{"formula": "BiGaTiS5", "sg": "P3", "xc": "r2SCAN+rVV10", "signed distance to the hull of all other phases (positive above) [meV atom⁻¹]": 49}
{"formula": "Tl4SnS4", "sg": "C2/m, No. 12", "xc": "r2SCAN+rVV10", "signed distance to the hull of all other phases (positive above) [meV atom⁻¹]": -20}
{"formula": "CdInBiTe", "sg": "P2/m, No. 10", "xc": "r2SCAN+rVV10", "signed distance to the hull of all other phases (positive above) [meV atom⁻¹]": 86, "DOS at the Fermi level [per eV per atom]": 0.00}
{"formula": "Ir2SiO7", "sg": "P2, No. 3", "xc": "r2SCAN+rVV10", "signed distance to the hull of all other phases (positive above) [meV atom⁻¹]": 77, "E_coh [eV/atom]": 5.43, "DOS at the Fermi level [per eV per atom]": 0.35}